compound & symmetry & method & remark & E$_f$ [eV per atom] & observed \\
\hline
Zr2InC & R-3m & hybrid DFT (HSE06) & doubtful: it includes the strain energy of another functional's geometry & -0.84 & - \\
Mg$_4$SnZnO$_6$ & No. 12 & r2SCAN-L & doubtful: it includes the strain energy of another functional's geometry & -2.20 & - \\
CaYTeSe & No. 160 & PET-OMat-S (machine-learned potential) & - & -1.67 & - \\
HfPt & No. 129 & DFT (r2SCAN) & - & -0.96 & HfPt (phase not stated): formation enthalpy -226.7 kJ/mol (crystal structure not reported) \\